Ca3Cu2O5 (Immm) by HSE06 hybrid DFT => average volume per atom 12 Å³ per atom
CuNb2Sb3 (P-4m2) by r2SCAN meta-GGA => lattice parameter a 3.762 Å, lattice parameter c 8.409 Å, mass density 8.577 g/cc, average nearest-neighbour interatomic distance 2.791 Å, shortest Nb nearest-neighbour distance 2.856 Å, longest center-to-vertex distance in the Nb coordination polyhedron 3.009 Å
SrAg2GaIn (Imm2) by BEEF-vdW => formation energy -0.3 eV atom⁻¹
LaRuNAs (P4/nmm) by GGA-PBEsol => incompressibility 155 GPa
Hf3TiO8 (C2/m), at the lattice parameters of Hf3ZrO8 by r2SCAN meta-GGA => lowest zone-centre optic mode frequency (negative when imaginary) -109.8 cm^-1
Hf4AsSnN2 (P-6m2), at the lattice parameters of Hf4AuSnN2 by GGA-PBEsol => basal-plane ρe-ph at 300 K 21.33 μΩ-cm, c-axis electron-phonon resistivity at 300 K 60.96 μΩ-cm, total EPC strength λ 0.558, electron mean free path (EMFP) at 300 K 6.353 nm
ZnPdAu6 (I4/mmm), on the lattice of CdPdAu6 by GGA-PBEsol => lowest zone-centre optic mode frequency (negative when imaginary) 46.99 cm^-1
CdSiPAs (I212121) by r2SCAN meta-GGA (remark: without LO-TO splitting) => highest optical phonon frequency at Γ 462 cm^-1